{"formula": "Au3CuGa2(001) surface", "sg": "#59", "case": "film thickness 10.8 Å", "xc": "r²SCAN", "mean distance to the nearest neighbour [Å]": 2.585, "distance between the film's outermost nuclei [Å]": 9.247, "shortest distance between two atoms [Å]": 2.542}